* amorphous gallium-zinc oxide (1:2 Ga:Zn), O atom (bonded to 2 Ga and 1 Zn at 1.84 to 1.91 Å), defect-free, quenched sample 5: r2SCAN (remark: such values missed their lab check; a learned potential made the glass) ¹⁷O quadrupole coupling C_Q (eQV_zz/h) 4.68 MHz, EFG asymmetry parameter η 0.70
* amorphous multicomponent oxide with In, Ga and Zn cations in a mole ratio of 2:3:1, O atom (bonded to 2 In and 2 Zn; 2.51 Å from the defect) at an O vacancy holding one H (charge +1; as H on metal; the missing O was bonded to 2 Ga and 1 Zn; nearest metals Ga at 1.7 Å, Ga at 1.7 Å, Zn at 2.6 Å, Ga at 3.5 Å and Zn at 3.5 Å): r2SCAN (remark: such values missed their lab check; a learned potential made the glass; includes a lasting rearrangement of the glass) ¹⁷O quadrupole coupling C_Q (eQV_zz/h) 2.38 MHz, EFG asymmetry parameter η 0.82
* amorphous InGaZnO4 (cooled at 270 K/ps), O atom (bonded to 3 In and 1 Zn; 3.23 Å from the defect) at an O vacancy with one H 2.3 Å away (charge -1; as H on metal; the missing O was bonded to 2 In and 2 Zn; the metals nearest to the vacant site are Zn at 1.6 Å, In at 1.8 Å, Zn at 1.9 Å, In at 2.3 Å and Ga at 3.4 Å): HSE06 on r²SCAN geometries (remark: such values missed their lab check; a learned potential made the glass; it may ionize in a larger cell; metals trap two of the electrons, and in HSE06 such forms are almost never as stable as charge +1) ¹⁷O quadrupole coupling C_Q (eQV_zz/h) -2.22 MHz
* amorphous In-Ga-Zn oxide (In:Ga:Zn = 4:1:1), O atom (bonded to 2 In and 1 Ga; 2.48 Å from the defect) at an O vacancy (charge +2; the missing O was bonded to 2 In and 1 Ga; nearest metals Ga at 2.2 Å, In at 2.3 Å, In at 2.4 Å, Zn at 3.0 Å and In at 3.0 Å): LAK on r²SCAN geometries (remark: such values missed their lab check; a learned potential made the glass; includes a lasting rearrangement of the glass) ¹⁷O quadrupole coupling C_Q (eQV_zz/h) 4.56 MHz
* amorphous gallium-zinc oxide (5:1 Ga:Zn), O atom (bonded to 3 Ga; 3.00 Å from the defect) at an O vacancy with one H 4.0 Å away (charge +1; as H on metal; the missing O was bonded to 3 Ga; the metals nearest to the vacant site are Ga at 1.7 Å, Ga at 2.1 Å, Ga at 2.4 Å, Ga at 3.0 Å and Ga at 3.4 Å): LAK on r²SCAN geometries (remark: such values missed their lab check; a learned potential made the glass; includes a lasting rearrangement of the glass) ¹⁷O quadrupole coupling C_Q (eQV_zz/h) 4.02 MHz
* amorphous In-Ga-Zn oxide (In:Ga:Zn = 5:1:6), O atom (bonded to 2 In and 3 Zn at 1.98 to 2.38 Å), defect-free, quenched sample 6: r2SCAN (remark: such values missed their lab check; a learned potential made the glass) ¹⁷O quadrupole coupling C_Q (eQV_zz/h) 2.65 MHz, EFG asymmetry parameter η 0.47
* amorphous gallium-zinc oxide (2:1 Ga:Zn), O atom (bonded to 2 Ga and 1 Zn; 3.96 Å from the defect) at interstitial H (charge +1; as a hydroxyl; nearest metals Ga at 2.3 Å, Zn at 2.5 Å, Zn at 2.5 Å, Ga at 2.9 Å and Ga at 3.1 Å): r2SCAN (remark: such values missed their lab check; a learned potential made the glass) ¹⁷O quadrupole coupling C_Q (eQV_zz/h) 6.07 MHz, EFG asymmetry parameter η 0.16
* amorphous In-Zn oxide (In:Zn = 1:5), O atom (bonded to 4 Zn; 3.24 Å from the defect) at interstitial H (charge -1; as H on metal; nearest metals Zn at 1.7 Å, Zn at 1.8 Å, Zn at 2.2 Å, Zn at 2.7 Å and Zn at 2.7 Å): r2SCAN (remark: such values missed their lab check; a learned potential made the glass; usually not the lowest form at this charge) ¹⁷O quadrupole coupling C_Q (eQV_zz/h) -1.70 MHz, EFG asymmetry parameter η 0.48
* amorphous multicomponent oxide with In, Ga and Zn cations in a mole ratio of 10:1:1, O atom (bonded to 3 In and 1 Zn; 2.81 Å from the defect) at interstitial H (charge -1; as H on metal; nearest metals Zn at 1.8 Å, In at 1.9 Å, In at 2.9 Å, In at 3.3 Å and In at 3.4 Å): r2SCAN (remark: such values missed their lab check; a learned potential made the glass; the structure isn't a minimum in HSE06; usually not the lowest form at this charge) ¹⁷O quadrupole coupling C_Q (eQV_zz/h) 1.88 MHz, EFG asymmetry parameter η 0.47
* amorphous gallium-zinc oxide (1:1 Ga:Zn), O atom (bonded to 1 Ga and 3 Zn; 3.48 Å from the defect) at an O vacancy (charge 0; the missing O was bonded to 2 Ga and 1 Zn; nearest metals Ga at 1.2 Å, Ga at 1.6 Å, Zn at 2.1 Å, Zn at 2.8 Å and Ga at 3.2 Å): r2SCAN (remark: such values missed their lab check; a learned potential made the glass) ¹⁷O quadrupole coupling C_Q (eQV_zz/h) 3.39 MHz, EFG asymmetry parameter η 0.48
* amorphous indium-gallium oxide (2:1 In:Ga), O atom (neighbours In at 2.19 Å (which has 6 O), In at 2.20 Å (5 O), In at 2.25 Å (6 O), In at 2.30 Å (6 O); 2.02 Å from the defect) at an O vacancy (charge +2; the missing O was bonded to 2 In and 2 Ga; nearest metals Ga at 2.3 Å, Ga at 2.3 Å, In at 2.4 Å, In at 2.4 Å and In at 3.6 Å): r2SCAN (remark: such values missed their lab check; a learned potential made the glass) ¹⁷O quadrupole coupling C_Q (eQV_zz/h) 3.28 MHz, EFG asymmetry parameter η 0.87
* amorphous indium-zinc oxide (1:3 In:Zn), O atom (bonded to 2 In and 2 Zn; 1.93 Å from the defect) at interstitial H (charge -1; as a hydroxyl; nearest metals Zn at 2.5 Å, Zn at 2.6 Å, Zn at 2.7 Å, Zn at 2.7 Å and Zn at 2.8 Å): HSE06 on r²SCAN geometries (remark: such values missed their lab check; a learned potential made the glass; it may ionize in a larger cell; metals trap two of the electrons, and in HSE06 such forms are almost never as stable as charge +1; includes a lasting rearrangement of the glass) ¹⁷O quadrupole coupling C_Q (eQV_zz/h) 3.32 MHz
* amorphous indium-gallium oxide (1:1 In:Ga), O atom (neighbours Ga at 1.83 Å (which has 3 O), Ga at 1.86 Å (4 O), In at 2.31 Å (6 O); 2.58 Å from the defect) at an O vacancy holding one H (charge -1; as H on metal; the missing O was bonded to 1 In and 2 Ga; nearest metals Ga at 1.7 Å, In at 2.0 Å, Ga at 3.0 Å, Ga at 3.5 Å and Ga at 3.5 Å): LAK on r²SCAN geometries (remark: such values missed their lab check; a learned potential made the glass; it may ionize in a larger cell; metals trap two of the electrons, and in HSE06 such forms are almost never as stable as charge +1; includes a lasting rearrangement of the glass) ¹⁷O quadrupole coupling C_Q (eQV_zz/h) 4.68 MHz, EFG asymmetry parameter η 0.39
* amorphous multicomponent oxide with In, Ga and Zn cations in a mole ratio of 2:1:3, O atom (bonded to 1 In and 3 Zn; 3.80 Å from the defect) at an O vacancy holding two H (charge +2; as one H on metal and a hydroxyl; the missing O was bonded to 4 In; nearest metals In at 2.2 Å, In at 2.2 Å, In at 2.5 Å, Zn at 3.0 Å and In at 3.1 Å): HSE06 on r²SCAN geometries (remark: such values missed their lab check; a learned potential made the glass; includes a lasting rearrangement of the glass) ¹⁷O quadrupole coupling C_Q (eQV_zz/h) -1.69 MHz
* non-crystalline Ga₂O₃, O atom (bonded to 3 Ga; 2.79 Å from the defect) at an O vacancy (charge 0; the missing O was bonded to 4 Ga; nearest metals Ga at 1.2 Å, Ga at 1.7 Å, Ga at 2.2 Å, Ga at 2.5 Å and Ga at 3.5 Å): HSE06 on r²SCAN geometries (remark: such values missed their lab check; a learned potential made the glass) ¹⁷O quadrupole coupling C_Q (eQV_zz/h) 5.97 MHz
* amorphous In-Zn oxide (In:Zn = 1:2), O atom (bonded to 3 In and 1 Zn; 2.46 Å from the defect) at interstitial H (charge +1; as a hydroxyl; nearest metals Zn at 2.5 Å, In at 2.6 Å, Zn at 2.6 Å, Zn at 2.6 Å and In at 3.0 Å): r2SCAN (remark: such values missed their lab check; a learned potential made the glass; includes a lasting rearrangement of the glass) ¹⁷O quadrupole coupling C_Q (eQV_zz/h) -3.01 MHz, EFG asymmetry parameter η 0.22